Computed values

crystal; case; theory; remark; result
bare Si0.5Ge0.5(100), with buckled dimers (p(2×2)); etch step NF3(g) → F (on 1 Si) + NF2 (on 1 Ge) (NF3 breaking its N-F bond), 1.22 nm² cell; transition-state theory on rev-vdW-DF2//r2SCAN+rVV10; "not checked against measurements; one random arrangement of the alloy"; "decadic logarithm of the barrier-crossing frequency per vacant site in s⁻¹ from the gas at 1 Torr and 25 °C 3.3; decadic logarithm of the barrier-crossing frequency per vacant site in s⁻¹ from the gas at 1 Torr and 250 °C 3.0; decadic logarithm of the barrier-crossing frequency per vacant site in s⁻¹ from the gas at 1 Torr and 600 °C 3.0; log10 of the rate constant in s⁻¹ for reaction from the adsorbed state at 25 °C 11.9"
Ge(111) with one H on each top Ge atom; etch step (*Ge)GeH2Cl + H(g) → *Ge• + GeH3Cl(g) (H• breaking the last Ge-Ge back bond), 1.25 nm² cell; transition-state theory on HSE06-D3(BJ)//r2SCAN+rVV10 with a ωB97M-V cluster correction; "r2SCAN+rVV10 missed its lab check on barriers; semilocal DFT tends to lower or remove radicals' barriers"; "common logarithm of the reaction frequency per free site in s⁻¹ at 25 °C, gas supplied at 1 Torr -0.4; common logarithm of the reaction frequency per free site in s⁻¹ at 250 °C, gas supplied at 1 Torr 2.0; common logarithm of the reaction frequency per free site in s⁻¹ at 600 °C, gas supplied at 1 Torr 3.3"
hydroxylated α-cristobalite SiO2(101) (single silanols, 4.9 OH/nm²); "reaction O-Si(SiCl3)Cl2* + NH3 → O-SiCl2(NH2)* + SiHCl3 (co-reactant's ligand exchange; following O-H* + Si2Cl6 → O-Si(SiCl3)Cl2* + HCl; the grafted Si is bonded to one O of the surface; SiCl3 = trichlorosilyl), 1.63 nm² cell"; transition-state theory on RPBE//r2SCAN+rVV10; r2SCAN+rVV10 missed its lab check on barriers; "log10 of the number of barrier crossings per second per free site from the gas at 1 Torr and 100 °C -13.1; log10 of the number of barrier crossings per second per free site from the gas at 1 Torr and 200 °C -10.1; log10 of the number of barrier crossings per second per free site from the gas at 1 Torr and 300 °C -8.1; log10 of the number of barrier crossings per second per free site from the gas at 1 Torr and 400 °C -6.7"
clean AlAs(001)-c(4×4)β surface; reaction GaCl3(g) → GaCl2* + Cl* (dissociative adsorption) at the two atoms of one dimer (bare As and bare As), the dimer is the middle one of its block, 1.28 nm² cell; transition-state theory on RPBE//r2SCAN+rVV10; r2SCAN+rVV10 missed its lab check on barriers; "log10 of the number of barrier crossings per second per free site from the gas at 1 Torr and 400 °C -10.4; log10 of the number of barrier crossings per second per free site from the gas at 1 Torr and 550 °C -8.1; log10 of the number of barrier crossings per second per free site from the gas at 1 Torr and 700 °C -6.5"